{"compound": "InTe", "space_group": "Fm-3m", "system": "under uniaxial strain of -2% in the [001] direction", "method": "PBE+D3(BJ)", "remark": "doubtful", "energy relative to the unstrained structure [meV atom⁻¹]": 3.875}